r2SCAN meta-GGA run on orthorhombic Zn4RhNiLa2 (space group Amm2), (1 0 0) surface plane, Zn-terminated, with LaNi beneath finished: WF = 3.96 eV
r2SCAN meta-GGA run on low-temperature phase MnBi (space group P63/mmc), (10-10) surface, ending in Bi over 2 Mn finished: WF = 4.36 eV
r2SCAN meta-GGA run on orthorhombic Ru4Si3 (space group Pnma), (1 0 0) surface plane, terminated by Ru (out of Ru2Si2), with RuSi (out of Ru3Si), 2 Ru (out of Ru3Si), Si, RuSi2 (out of Ru2Si2) and Si beneath finished: WF = 4.55 eV
r2SCAN meta-GGA run on tetragonal ordered HfCoIrGa0.5Al0.5 (space group P-4m2), (0 0 1) surface plane, terminated by half a layer of HfGa, with CoIr beneath finished: WF = 3.43 eV